Calculated properties

r2SCAN predicts that tetragonal C2 Mo1 Zr1 in No. 123 (-1.5% biaxial strain in the (001) plane) has an electronic density of states near the Fermi level (within about 0.2 eV) of 0.402 states/eV per atom, a Fermi-surface average of v_F of 6.569 10⁵ m/s and an average in-plane stress (σ_xx + σ_yy)/2 (tensile > 0) of -10.51 GPa. rSCAN predicts that tetragonal Bi1 Lu1 O3 in No. 140 has an electronic density of states near the Fermi level (within about 0.2 eV) of 0.128 states/eV per atom. PBEsol predicts that cubic Ca1 O3 Ta1 in No. 221 has an electronic density of states near the Fermi level (within about 0.2 eV) of 0.226 states/eV per atom, a G_VRH of 58.18 GPa, a Young's modulus (Voigt–Reuss–Hill average) of 159.3 GPa, a C11 of 428.5 GPa, a C12 of 90.36 GPa and a C44 of 22.89 GPa. PBE+D3(BJ) gives Ba2AuSbS4 in Pmmm (at 1.5 GPa) (remark: doubtful) an electronic density of states near the Fermi level (within about 0.2 eV) of 0.308 states/eV per atom. PBEsol predicts that tetragonal Bi2 Ga1 Tl1 in No. 123 (-0.8% uniaxial strain along [100]) has an electronic density of states near the Fermi level (within about 0.2 eV) of 0.452 states/eV per atom, a strain-induced change in total energy of -0.274 meV atom⁻¹ and an axial stress under uniaxial loading (tensile positive) of 0.184 GPa. SCC-DFTB (tight binding) predicts that rhombohedral Ag (silver) in No. 166 has an electronic density of states near the Fermi level (within about 0.2 eV) of 0.349 states/eV per atom and a Fermi-surface average of v_F of 10.95 10⁵ m/s. r2SCAN+rVV10 gives TaMo2Si6 in C222 an electronic density of states near the Fermi level (within about 0.2 eV) of 0.277 states/eV per atom. PBEsol predicts that AlAg in P4/nmm (on the lattice of AlCu) has an electronic density of states near the Fermi level (within about 0.2 eV) of 0.191 states/eV per atom and a Fermi-surface average of v_F of 9.909 10⁵ m/s. PW91 gives tetragonal Cu4 Ga4 Ni1 Pt1 in No. 99 (remark: doubtful: the k-mesh, or the interpolation on it, may be too coarse) an electronic density of states near the Fermi level (within about 0.2 eV) of 0.446 states/eV per atom. PBE gives LiInOTe in Pmm2 an electronic density of states near the Fermi level (within about 0.2 eV) of 0.226 states/eV per atom and a Fermi-surface average of v_F of 4.647 10⁵ m/s. LDA gives a 2D sheet of Cr1 Se8 Ta3 an electronic density of states near the Fermi level (within about 0.2 eV) of 0.318 states/eV per atom and a spin polarization ratio near the Fermi energy of -29.32 %. PBEsol predicts that tetragonal Ba2 O6 Pb1 Sn1 in No. 123 (remark: doubtful) has an electronic density of states near the Fermi level (within about 0.2 eV) of 0.229 states/eV per atom. PBE predicts that trigonal Mn1 Nb1 P2 in No. 164 has an electronic density of states near the Fermi level (within about 0.2 eV) of 0.574 states/eV per atom, a Fermi-surface average of v_F of 3.012 10⁵ m/s, a spin polarization ratio near the Fermi energy of -12.73 % and a max. atomic spin moment m_s of 1.978 μB. revPBE gives trigonal Co2 Fe3 Ni1 in No. 164 an electronic density of states near the Fermi level (within about 0.2 eV) of 1.207 states/eV per atom, a spin polarization ratio near the Fermi energy of -75.49 % and a max. atomic spin moment m_s of 2.745 μB. Measurements on CoSi2 (Fm-3m) find a Young's modulus of 160 GPa, a C11 of 225 GPa (single crystal, 298 K, ultrasonic) and a C12 of 138 GPa (single crystal, 298 K, ultrasonic). r2SCAN gives fluorite-type cobalt disilicide in No. 225 an electronic density of states near the Fermi level (within about 0.2 eV) of 0.325 states/eV per atom, a Fermi-surface average of v_F of 7.797 10⁵ m/s, a G_VRH of 75.47 GPa, a Young's modulus (Voigt–Reuss–Hill average) of 200.7 GPa, a C11 of 264.5 GPa and a C12 of 162.9 GPa. rev-vdW-DF2 predicts that MgAg in Pm-3m has an electronic density of states near the Fermi level (within about 0.2 eV) of 0.278 states/eV per atom and a Fermi-surface average of v_F of 13.25 10⁵ m/s. LDA predicts that LiNiGa in P-62m has an electronic density of states near the Fermi level (within about 0.2 eV) of 0.408 states/eV per atom. LDA gives tetragonal ordered Sn0.6Ge0.4 in No. 127 (+1% uniaxial strain along [110], other dimensions held) an electronic density of states near the Fermi level (within about 0.2 eV) of 0.474 states/eV per atom, a strain-induced change in total energy of 0.607 meV atom⁻¹ and an axial stress under uniaxial loading (tensile positive) of 0.856 GPa. PBE predicts that tetragonal Cr1 O6 V2 in No. 121 has an electronic density of states near the Fermi level (within about 0.2 eV) of 0.497 states/eV per atom, a spin polarization ratio near the Fermi energy of 95.28 % and a max. atomic spin moment m_s of 1.389 μB. Measurements on Cu (Fm-3m) at ambient pressure find a plasma energy of 9.3 eV (bulk, Drude parameter). PBE predicts that Cu in Fm-3m (at 9 GPa) has an electronic density of states near the Fermi level (within about 0.2 eV) of 0.289 states/eV per atom, a Fermi-surface average of v_F of 11.06 10⁵ m/s, a direction-averaged ω_p of 9.297 eV and a direction-averaged ρλ of 6.328 10⁻¹⁶ Ω m². PBEsol predicts that L12 YAl3 in Pm-3m has an electronic density of states near the Fermi level (within about 0.2 eV) of 0.308 states/eV per atom, a Fermi-surface average of v_F of 7.879 10⁵ m/s, a G_VRH of 65.45 GPa, a Young's modulus (Voigt–Reuss–Hill average) of 154.8 GPa, a C11 of 164.7 GPa and a C12 of 39.46 GPa. revTPSS gives tetragonal Mo1 O2 Se1 in No. 123 (at 10 GPa) (remark: doubtful) an electronic density of states near the Fermi level (within about 0.2 eV) of 0.151 states/eV per atom and a Fermi-surface average of v_F of 4.853 10⁵ m/s. revPBE predicts that monoclinic Nb5 Ti2 in No. 12 (+2% biaxial strain in the (001) plane) has an electronic density of states near the Fermi level (within about 0.2 eV) of 1.611 states/eV per atom. PBEsol gives orthorhombic Hf1 Se4 V1 in No. 65 (+1% uniaxial strain along [100]) an electronic density of states near the Fermi level (within about 0.2 eV) of 0.649 states/eV per atom, a spin polarization ratio near the Fermi energy of 83.31 %, a max. atomic spin moment m_s of 1.180 μB, a strain-induced change in total energy of 0.967 meV atom⁻¹ and an axial stress under uniaxial loading (tensile positive) of 1.115 GPa.